When Mg on Si's site next to interstitial Li in alpha-quartz SiO2 [P3221] (net spin 1 μB at charge 0 and 0 μB at charge -1) is calculated with DD-r2SCAN (remark: such barriers missed their lab check, and real ones can be far lower), the Marcus capture barrier (hole capture at charge -1) is 0.82 eV.
When Ge on a lattice site paired with Se on a lattice site in Si (net spin 1 μB at charge +1 and 0 μB at charge 0) is calculated with r2SCAN (remark: such barriers missed their lab check, and real ones can be far lower), the Marcus capture barrier (electron capture at charge +1) is 0.45 eV.
When substitutional Mg on the In site paired with an O monovacancy in bixbyite In2O3 [Ia-3] (on the In site with 6 O neighbours at a mean 2.19 Å, net spin 1 μB at charge +2 and 0 μB at charge +1, in a metastable form at charge +1) is calculated with r2SCAN (remark: one charge would lose its carrier to a band; depends on the cell's size; the host also self-traps holes; from an extrapolated curve; such barriers missed their lab check, and real ones can be far lower), the Marcus capture barrier (hole capture at charge +1) is 0.29 eV.
We ran HISS on Al on a lattice site paired with S on a lattice site in Ge (net spin 0 μB at charge +1 and 1 μB at charge 0) (remark: such barriers missed their lab check, and real ones can be far lower) and found that its Marcus capture barrier (electron capture at charge +1) is 0.30 eV and its classical capture barrier from the configuration-coordinate curves (hole capture at charge 0) is 2.10 eV.
When substitutional Si on the Al site paired with an Al monovacancy in AlN (net spin 2 μB at charge 0 and 1 μB at charge -1) is calculated with DD-r2SCAN (remark: such barriers missed their lab check, and real ones can be far lower), the Marcus capture barrier (hole capture at charge -1) is 0.94 eV.
We ran r2SCAN on substitutional Co on the Ti site in tetragonal SrTiO3 (net spin 1 μB at charge 0 and 2 μB at charge -1, in a metastable form at charge -1) (remark: the spin is unsure; a lower electronic state was found; the carrier changes its orbital on the way; depends on the cell's size; may include a distortion of the host itself; such barriers missed their lab check, and real ones can be far lower) and found that its Marcus capture barrier (electron capture at charge 0) is 0.01 eV, its classical capture barrier from the configuration-coordinate curves (hole capture at charge -1) is 0.02 eV and its Marcus capture barrier (hole capture at charge -1) is 0.01 eV.
We ran DD-r2SCAN on N on O's site next to a vacancy of O in monoclinic HfO2 [P21/c] (on the O site with 3 Hf neighbours at a mean 2.08 Å and the O site with 3 Hf neighbours at a mean 2.08 Å, net spin 0 μB at charge +3 and 1 μB at charge +2, in a metastable form at charge +3) (remark: a lower electronic state was found; one charge is never the lowest (negative U); the carrier changes its orbital on the way; one vibration describes it poorly; such barriers missed their lab check, and real ones can be far lower) and found that its Marcus capture barrier (electron capture at charge +3) is 0.34 eV.
We ran HISS on substitutional Ga on the Si site in 3C-SiC (net spin 1 μB at charge 0 and 0 μB at charge -1) (remark: from an extrapolated curve; such barriers missed their lab check, and real ones can be far lower) and found that its Marcus capture barrier (electron capture at charge 0) is 1.72 eV, its classical capture barrier from the configuration-coordinate curves (hole capture at charge -1) is 0.01 eV and its Marcus capture barrier (hole capture at charge -1) is 0.00 eV.
When Fe on Ga's site next to a vacancy of N in wurtzite GaN [P63mc] (net spin 4 μB at charge +2 and 5 μB at charge +1) is calculated with r2SCAN (remark: from an extrapolated curve; such barriers missed their lab check, and real ones can be far lower), the Marcus capture barrier (electron capture at charge +2) is 0.63 eV and the Marcus capture barrier (hole capture at charge +1) is 0.13 eV.
We ran DD-r2SCAN on Fe at an interstitial site in corundum (Al2O3) (net spin 0 μB at charge +2 and 1 μB at charge +1, in a metastable form at charge +1) (remark: the spin is unsure; a lower electronic state was found; a real capture probably passes through an excited state; such barriers missed their lab check, and real ones can be far lower) and found that its Marcus capture barrier (electron capture at charge +2) is 0.83 eV.
When a Hf monovacancy in HfZrO4 [Pc] (net spin 0 μB at charge -2 and 1 μB at charge -3, in a metastable form at charge -3) is calculated with DD-r2SCAN (remark: a lower electronic state was found; one charge is never the lowest (negative U); one vibration describes it poorly; the host also self-traps holes; from an extrapolated curve; such barriers missed their lab check, and real ones can be far lower), the Marcus capture barrier (hole capture at charge -3) is 0.16 eV.
We ran r2SCAN on substitutional N on the O site paired with substitutional Sn on the Ga site in InGaZnO4 [P2/m] (with its cations ordered, on the O site with 2 Ga + 2 Zn neighbours at a mean 2.03 Å, net spin 1 μB at charge +3 and 0 μB at charge +2) (remark: one charge is never the lowest (negative U); the pair isn't bound at some charges; one charge would lose its carrier to a band; from an extrapolated curve; such barriers missed their lab check, and real ones can be far lower) and found that its Marcus capture barrier (electron capture at charge +3) is 0.30 eV and its Marcus capture barrier (hole capture at charge +2) is 0.47 eV.
When substitutional Cu on the Y site in cubic Y2O3 [Ia-3] (on the Y site with 6 O neighbours at a mean 2.28 Å, net spin 2 μB at charge 0 and 1 μB at charge -1, in a metastable form at charge 0) is calculated with DD-r2SCAN (remark: the host also self-traps holes; such barriers missed their lab check, and real ones can be far lower), the Marcus capture barrier (hole capture at charge -1) is 0.09 eV.
When a Ge monovacancy in α-quartz GeO2 [P3121] (net spin 0 μB at charge -2 and 1 μB at charge -3, in a metastable form at charge -2) is calculated with r2SCAN (remark: a lower electronic state was found; one charge is never the lowest (negative U); an unsure charge correction; one vibration describes it poorly; other motions may carry the capture; from an extrapolated curve; such barriers missed their lab check, and real ones can be far lower), the Marcus capture barrier (hole capture at charge -3) is 0.06 eV.
We ran HSE06 on substitutional N on the S site in 2H-MoS2 [P63/mmc] (net spin 1 μB at charge 0 and 0 μB at charge -1) (remark: such barriers missed their lab check, and real ones can be far lower) and found that its Marcus capture barrier (hole capture at charge -1) is 0.38 eV.
When substitutional Ta on the Cd site in CdTe (net spin 0 μB at charge +3 and 1 μB at charge +2) is calculated with HSE06 (remark: such barriers missed their lab check, and real ones can be far lower), the Marcus capture barrier (electron capture at charge +3) is 0.92 eV, the classical capture barrier from the configuration-coordinate curves (hole capture at charge +2) is 0.00 eV and the Marcus capture barrier (hole capture at charge +2) is 0.01 eV.